DFT results

Crystal & Space group & System & Method & Result \\
\hline
monoclinic HfSe$_2$S & P2$_1$/m & - & G₀W₀@r2SCAN (with r2SCAN's spin-orbit coupling added) & theoretical G0W0+SOC direct band gap 1.54 eV; lowest direct bandgap relative to the fundamental bandgap (one-shot GW with spin-orbit interaction) 0.18 eV \\
monoclinic CaYTiNbO$_6$ & Cc & double counting: fixed, bands: pbesol, kelvin: 600 & PBEsol+DMFT at 600 K with a fixed double counting & DMFT magnetic-ion character of the band-edge states (lesser of the two edge values, 0 if there is no gap or a broad band defines it) 0.00 % \\
monoclinic MgIn$_2$SiN$_4$ & P2$_1$ & - & r2SCAN meta-GGA & theoretical band gap 1.36 eV \\
tetragonal VH$_2$ & I4/mmm & - & r2SCAN meta-GGA & compression modulus 124 GPa \\